DFT results

According to RS-DDH, Cs2TiSe3 (Cmcm) has a computed band-gap energy of 2.29 eV. According to DFT-HSE06, MgTiPt2 (#123) has a computed band-gap energy of 0.00 eV.